Calculations on orthorhombic ZnMg₅Ni₄Sr₂ (space group Cmmm) with AM05 yield a D(E) averaged from about 0.4 eV below to about 0.4 eV above E_F of 0.559 states/eV per atom.